Simulation summary

[r²SCAN] CuAl24B7N32 (P1): modulus of rigidity = 122 GPa, elastic modulus (E) = 304 GPa
[r2SCAN+U] cubic LaCuO3: modulus of rigidity = 111 GPa, elastic modulus (E) = 278 GPa